Cs2Ir2P2Cl [I4/mmm], (001) surface by r2SCAN+rVV10 → surface energy per unit area 0.46 J/m2
Ra3Mo2O9 [P63/mmc], no spin by r2SCAN+U → volumetric mass density 7.25 g/cm³
TiBeSi [Pnma], (111) surface by r2SCAN → surface energy per unit area 2.27 J/m2
Cs2GaAlTe4 [C2/c] by HSE06 → computed smallest valence-to-conduction band separation at the same k-point 2.41 eV, computed band gap including spin-orbit coupling 2.27 eV
In(SeO4)(OH) [Pnma], (010) surface by HSE06, as a correction to r2SCAN (remark: about 1.1 eV more on a face of like energy; the crystal distorts in a learned potential) → HSE06 ionization potential 9.50 eV, electron affinity (EA) from the HSE06 hybrid functional 5.10 eV
YPd5Tl [Cmmm] by r2SCAN → volumetric mass density 11.30 g/cm³, energy above the lowest-energy combination of other phases 20 meV per atom, cohesive energy per atom 4.41 eV/atom, DOS(E_F) 0.25 per eV per atom
Be2Si2SbAs3 [Pc] by r2SCAN → volumetric mass density 4.31 g/cm³, energy above the lowest-energy combination of other phases 42 meV per atom, cohesive energy per atom 3.69 eV/atom
Zr8C3N2 [C2/m], point defect V_N^{×} by r2SCAN → M_tot(with vacancy) − M_tot(pristine) 0.00 μB
Cu2O [C2/m] by r2SCAN+U+rVV10 → energy above the lowest-energy combination of other phases 48 meV per atom
chalcopyrite AgInSe2 [I-42d] by DD-r2SCANH with spin-orbit coupling → DD-r²SCANH direct–fundamental gap difference E_g,dir − E_g 0.00 eV
GaSi4Te [R3m] by HSE06 → computed band gap E_g 1.15 eV
Li2MgGeSe4 [I-4] by HSE06 → computed band gap E_g 3.03 eV
KRhSb [P4/nmm] by r2SCAN → bulk modulus B_0 14 GPa
Mg2BeZn3P4 [P-3m1] by r2SCAN → volumetric mass density 3.79 g/cm³, energy above the lowest-energy combination of other phases 22 meV per atom, cohesive energy per atom 3.00 eV/atom
Sr3Ca2As3 [P63/mcm] by r2SCAN+rVV10 → computed band gap E_g 0.00 eV
HfGaAlSi [I-4m2], (001) surface by r2SCAN → surface energy per unit area 1.38 J/m2
MgHf15C8N8 [P1], (001) surface by LDA → surface energy per unit area 1.76 J/m2
Na22Sb7S31 [P1] by r2SCAN → volume 24.7 Å³/atom
NaInO2 [R-3m], no spin by r2SCAN → volumetric mass density 5.71 g/cm³, cohesive energy per atom 4.16 eV/atom
YMoN2 [Pnma], (111) surface by r2SCAN → surface energy per unit area 2.10 J/m2
Pb2MgTeO6 [R3], neutral O vacancy by r2SCAN → M_tot(with vacancy) − M_tot(pristine) 0.00 μB
Be2GeTe4 [I-4] by r2SCAN+rVV10 → enthalpy of formation -0.24 eV/atom
rhombohedral GeSe [R3m] by r2SCAN+rVV10 → volumetric mass density 5.48 g/cm³, energy above the lowest-energy combination of other phases 54 meV per atom, cohesive energy per atom 3.56 eV/atom [experimental value: GeSe (Pnma): cohesive energy 642 kJ/mol (heats of formation); GeSe (orthorhombic, Pnma): density 5.52 g/cm³]
Fe2Co [I4/mmm], (105) surface by r2SCAN → surface energy per unit area 2.79 J/m2